DFT results

rev-vdW-DF2 gives the elementary step AlH(CH3)2* + RuCl4* → AlH(CH3)2Cl* + RuCl3* on Al/Ru-terminated RuAl(110) (remark: this method puts whole depositions too far uphill) a reaction energy (each species adsorbed separately) of 0.82 eV.
rev-vdW-DF2 predicts that the AlCl2I* → AlClI* + Cl* step on the (101) face of Al/Cu-terminated θ-CuAl2 (remark: this method puts whole depositions too far uphill) has a reaction energy (each species adsorbed separately) of 0.01 eV.
rev-vdW-DF2 gives cyclo[CH(O)CHCHCHCHCH](ad) → C6H6(ad) + O(ad) on rhodium (100) (remark: not checked against measurements) a reaction energy (each species adsorbed separately) of -1.17 eV.
r²SCAN+rVV10//rev-vdW-DF2 gives the AlBrI2* → AlI2* + Br* step on Al-terminated D0₂₃-ZrAl3(110) (remark: this method puts whole depositions too far uphill) a reaction energy (each species adsorbed separately) of -0.12 eV.
rev-vdW-DF2 on r²SCAN+rVV10 geometries predicts that the reaction Si-H + HCl → Si-Cl + H2 of one molecule with one Si-H bond in silicon (amorphous, hydrogenated, 10 at.% H, cell formula H12Si108) (single Si–H bond (1.49 Å) chosen for a low TS energy, attacked Si with neighbours H at 1.49, Si at 2.34, Si at 2.36, Si at 2.37 Å, leaving H with 1 Si neighbours) (remark: the same calculation in r2SCAN+rVV10 missed its lab check on reaction energies; a learned potential made the glass; some cells of the glass have a lower form) has a reaction energy (from the free gas and the empty glass, with the by-product removed to the gas, negative if favourable) of -0.08 eV.
optB88-vdW//rev-vdW-DF2 gives CH3OH(a) → CH3(a) + OH(a) on Ir(111) precovered with 2.9 × 10¹⁴ PF3/cm² (lateral cell area: 1.03 nm²) (remark: not checked against measurements) a reaction energy (each species adsorbed separately) of -0.02 eV.
HSE06-D3(BJ)//r²SCAN+rVV10 predicts that the ligand transfer O* + SiF4 → O-SiF3* + F*, which hands F to a top Y atom (originally bonded to 5 O) on adsorbate-free Y2O3(111) (bixbyite) (A = 1.94 nm² per surface cell) (remark: not checked against measurements; the ligand ends on another atom) has a reaction energy (from the separated reactants to the product) of -2.85 eV.
rev-vdW-DF2 predicts that the reaction NiCl2* → NiCl* + Cl* on Si-terminated NiSi2(111) precovered with 8.7 Cl per nm² (1.15 nm² cell) (remark: this method puts whole depositions too far uphill; the surface itself rearranges; the layer rearranges into a higher form than its reference, and a lower one may exist) has a reaction energy (each species adsorbed separately) of -0.42 eV.
RPBE//rev-vdW-DF2 gives the step H2O* → OH* + H* on DMPD-precovered Ru(0001) (1.3 DMPD/nm²) (1.59 nm² cell, dmpd: 2,4-dimethylpentadienyl) (remark: not checked against measurements) a reaction energy (each species adsorbed separately) of -0.22 eV.
r²SCAN+rVV10 gives the reaction NH2(g) + H* → NH3(g) (abstraction by a radical) at a surface N adatom on H-covered InN(0001) with a 2×2 N-adatom reconstruction (lateral cell area of 1.30 nm²) (remark: not checked against measurements) a reaction energy (from the separated reactants to the separated products) of -0.05 eV, a reaction energy (from the separated reactants to the adsorbed products, before desorption) of -0.91 eV and a desorption energy of the gaseous product of 0.85 eV.
RPBE//rev-vdW-DF2 predicts that SiH4* dissociating to SiH3* + H* on Co/Si-terminated CoSi(100) at 2.6 acac/nm² (1.56 nm² cell, acac: acetylacetonate) (remark: not checked against measurements) has a reaction energy (each species adsorbed separately) of 0.51 eV.
optB88-vdW//rev-vdW-DF2 predicts that the surface reaction Al(Me-amd)(CH3)* ⟶ Al(CH3)* + Me-amd* on a Co(0001) slab (Me-amd: N,N'-dimethylacetamidinate) (remark: this method puts whole depositions too far uphill) has a reaction energy (each species adsorbed separately) of 0.28 eV.
r²SCAN+rVV10//rev-vdW-DF2 gives the elementary step CH2CHCH2* → CH2CHCH* + H* on δ-phase Ni2Si(100) in the b < a < c axis setting (Ni termination) with Si pre-adsorbed at 11.5 per nm² (lateral cell area: 1.05 nm²) (remark: not checked against measurements; the surface itself rearranges; the layer rearranges into a higher form than its reference, and a lower one may exist) a reaction energy (each species adsorbed separately) of 0.22 eV.
r²SCAN+rVV10 gives the reaction Si-O + HF → Si-F + H-O of one molecule with one Si-O bond in Y2Si2O7 with an amorphous structure (single site picked for low TS energy, d(Si–O) = 1.64 Å, attacked Si coordination 4 O, leaving O coordination 1 Si + 2 Y, angles to the bond at that O = 106°, 147°) (remark: this method missed its lab check on reaction energies; a learned potential made the glass; other bonds change too; the search is unsure in glasses with a metal; the molecule splits at another bond first) a reaction energy (from the free gas and the empty glass, negative if favourable) of -0.58 eV.
r²SCAN+rVV10//rev-vdW-DF2 predicts that the reaction SiHCl3* → SiHCl2* + Cl* on Si-terminated C54-TiSi2(111) precovered with 1.7 C6H6 per nm² (1.82 nm² cell) (remark: not checked against measurements; an adsorbed state may be short-lived) has a reaction energy (each species adsorbed separately) of -0.61 eV.
RPBE//r²SCAN+rVV10 gives the etch step (*Ge)GeCl3 → *GeCl + GeCl2(g) (GeCl2 leaving; once the site has reacted with 2 HCl) on Ge(111) with a monolayer of H (one on each outermost Ge atom) (1.25 nm² slab model) (remark: r2SCAN+rVV10 missed its lab check on desorption; may include the relief of strain in an etched pit) a reaction energy (to the separated products) of -0.09 eV.
rev-vdW-DF2 gives cyclo[C(CH2CH3)(SiI2)CHCHCHCH]* → (EtCp)* + SiI2* on the Ni/Si-terminated NiSi(010) surface (axes b < a < c) (remark: not checked against measurements) a reaction energy (each species adsorbed separately) of -0.44 eV.
RPBE//rev-vdW-DF2 predicts that the reaction SiF2* → SiF* + F* on Pt(111) (remark: not checked against measurements) has a reaction energy (each species adsorbed separately) of 1.71 eV.
optB88-vdW//rev-vdW-DF2 predicts that SiF3I* → SiF2I* + F* on Co/Si-terminated CoSi2(110) (remark: not checked against measurements) has a reaction energy (each species adsorbed separately) of -0.79 eV.
RPBE//r²SCAN+rVV10 predicts that the etch step (*Si)SiCl3 + *Ge-Cl → *Si-*Ge + SiCl4(g), where the two that stay were already bonded before the step (SiCl4 leaving, with a neighbour's Cl; once the site has reacted with 2 HCl) on Cl/Si0.5Ge0.5(100)-(2×1) at a coverage of one Cl on each dimer atom (before its 2.38 Å bond breaks, the reacting Si has bonded neighbors Cl at 2.04, 2.04, 2.04 Å and Si at 2.38 Å, simulation cell area 1.22 nm²) (remark: r2SCAN+rVV10 missed its lab check on desorption; includes the strain of a crowded layer; may include the relief of strain in an etched pit; one random arrangement of the alloy) has a reaction energy (to the separated products) of -1.30 eV and a desorption energy of the gaseous product of -0.75 eV.
RPBE//rev-vdW-DF2 predicts that the surface reaction Mo(NH2)I4(ads) → Mo(NH2)I3(ads) + I(ads) on the Mo/N-terminated (001) plane of β-Mo2N (remark: this method puts whole depositions too far uphill; close to its periodic image, so may depend on the cell's size; the program warned about an electronic state) has a reaction energy (each species adsorbed separately) of -0.98 eV.
rev-vdW-DF2 predicts that the Langmuir–Hinshelwood step AlI(a) + H(a) → Al(a) + HI(a) on the Al-terminated (10-11) face of Ni2Al3 (remark: this method puts whole depositions too far uphill) has a reaction energy (each species adsorbed separately) of 1.74 eV.
RPBE//rev-vdW-DF2 predicts that the surface reaction CH3NH2* → CH3* + NH2* on tetragonal MoSi2(110) (Mo/Si termination) (remark: not checked against measurements) has a reaction energy (each species adsorbed separately) of 0.06 eV.
RPBE//rev-vdW-DF2 gives the reaction AlHCl2* → AlCl2* + H* on Al/Cu-terminated η2-CuAl(001) (axes b < c < a) (remark: this method puts whole depositions too far uphill) a reaction energy (each species adsorbed separately) of 0.28 eV.